{"compound": "isolated slab with 4 metal-atom layers built from bulk ferroelectric Pca21 HfO2 in the (010) orientation", "system": "unpassivated film, lattice optimized in the film plane, pre-relaxation areas, c is the polar axis", "method": "r2SCAN+rVV10", "remark": "not checked against measurements", "surface energy (mean of both faces) [J/m²]": 2.3, "energy relative to the bulk monoclinic (P21/c) phase [meV per cation]": 983.6, "energy of the crystal that it was cut from relative to the bulk monoclinic (P21/c) phase [meV per cation]": 44.8, "magnitude of the difference between its faces' vacuum levels [eV]": 0.00}
{"compound": "isolated slab with 8 metal-atom layers built from bulk ferroelectric Pca21 ZrO2 in the (110) orientation", "system": "polar axis along c, under -1.5% biaxial strain, clean surfaces", "method": "HSE06 on r2SCAN+rVV10 geometries", "remark": "not checked against measurements", "surface energy (mean of both faces, relative to the equally strained crystal) [J/m²]": 1.6, "energy relative to the bulk monoclinic (P21/c) phase without strain [meV per cation]": 531.4, "energy of the equally strained crystal that it was cut from relative to the bulk monoclinic (P21/c) phase without strain [meV per cation]": 81.5, "magnitude of the difference between its faces' vacuum levels [eV]": 0.01}